First-principles data

the gas-phase protolysis IrH(CO)4 + HCOOH → Ir(HCOO)(CO)4 + H2 | ωB97X-D3(BJ) | r_Ir–O (new bond in product 1) 2.07 Å | Mayer's bond order for the new iridium-oxygen bond in the first-listed product 0.54 | q_Ir (Hirshfeld, product 1) 0.11 e | interatomic distance for the second product's new H-H bond 0.76 Å | second-product Mayer bond order for the new H-H bond 1.00
amorphous Si3N4, surface groups: 4.3 NH2/nm² + 4.3 NH/nm², reaction NH2* + benzotriazole → C6H4N3* + NH3, 1.16 nm² supercell, gas pressure 10 Pa | transition-state theory on rev-vdW-DF2//r²SCAN+rVV10 (remark: not checked against measurements; its edge-sharing tetrahedra may be unusually reactive; one patch of a glass that a learned potential made; the slab has a lower form) | EA (Arrhenius) for volatile product desorption at 250 °C 0.38 eV | log10 k in s⁻¹ for the product desorption step at 250 °C 11.2
chlorine-passivated silicon (001) 2×1 surface having SB steps with rebonded edge atoms, reaction Si2H6(g) + Cl* → SiH3* + SiH3Cl(g) (exchange with a surface group; the two bonds swap partners) at a surface Si atom that is rebonded to a step, periodic surface cell, 4.73 nm² | rev-vdW-DF2//r²SCAN+rVV10 (remark: not checked against measurements; includes a rearrangement after desorption) | energetic span of the reaction path, desorption included (largest rise from any state to a later one) 2.17 eV
gaseous Se(SiMe3)⁻, singlet, anion of: (trimethylsilyl)selenium | ωB97X-D3(BJ) | Hirshfeld charge of the selenium atom -0.66 e | Hirshfeld charge on the trimethylsilyl ligand -0.34 e